formula  case  functional  remark  result
β-Si3N4(0001) with 6.0 NH2 and 6.0 NH per nm²  band of the bend of NH bonded to two Si (the highest in wavenumber of 3 such; one mode per cell) at the reacting site after the step N-H* + SiMe3Cl → N-SiMe2Cl* + CH4, 1.5 nm² cell  r2SCAN+rVV10  not checked against measurements; the product may have lower forms  infrared intensity (per cell, field normal to the surface) 89 km/mol
clean Si(001)-2×1  band of the wag of BH2 bonded to two Ge (one mode per cell) at the reacting site after the step BH3(g) → BH2* + H* (at the two atoms of one dimer (bare Ge and bare Ge)), 2.4 nm² cell  PBEsol  not checked against measurements; the product may have lower forms  infrared intensity (per cell, field normal to the surface) 1.0 km/mol
α-cristobalite SiO₂(101) surface with 4.9 NH₂/nm²  band of the antisymmetric Si-N stretch of NH bonded to two Si (one mode per cell) at the reacting site after the step N-H* + SiMe3(NMe2) → N-SiMe3* + HNMe2, simulation cell of 1.6 nm²  PBEsol  not checked against measurements; one of several forms of this termination; the product may have lower forms; rough, from few k-points  infrared intensity (per cell, summed over both in-plane directions) 8.8 km/mol
OH/H-terminated Ge(100)-(2×1) (one of each per dimer, all OH on the same side of the dimer row)  band of the Hf-Cl stretch of Cl bonded to Hf (the lower in wavenumber of 2 such; one mode per cell) at the reacting site after the step O-H* + HfCl4 → O-HfCl3* + HCl, simulation cell of 1.3 nm²  PBEsol  not checked against measurements; the product may have lower forms  infrared intensity (per cell, field normal to the surface) 1.1 km/mol
hydroxylated m-HfO₂(001) (7.6 μ-OH per nm²)  band of the bend of OH bonded to two Hf (mixed with the bend of OH bonded to three Hf; the 4th highest in wavenumber of 5 such; one mode per cell) at the reacting site after the step O-H* + HfCl4 → O-HfCl3* + HCl, simulation cell of 1.1 nm²  PBEsol  not checked against measurements; the product may have lower forms; less sure, as it couples to atoms that were held; rough, from few k-points  infrared intensity (per cell, summed over both in-plane directions) 54 km/mol